A freestanding sheet of WSSe (+3% in-plane uniaxial strain perpendicular to the shortest lattice vector) was studied in PBE0@PBE, where its calculated bandgap equals 2.74 eV.
the barium strontium manganese oxide BaSrMn2O6 in P-6m2 was studied in CHGNet 0.3.0 (machine-learned potential) (remark: without LO-TO splitting), where its highest optical phonon frequency at Γ equals 610 cm⁻¹.
Ag2SnSi in Pmn21 (on the lattice of Pt2SnSi) was studied in r²SCAN, where its density of electronic states g(E) within roughly 0.2 eV on either side of the Fermi level equals 0.330 states/eV per atom.
Within r²SCAN, the lead hafnium zirconium oxide Pb2HfZrO6 in P4/mmm (remark: doubtful) is found to have an effective mass of electrons of 0.29 m_e.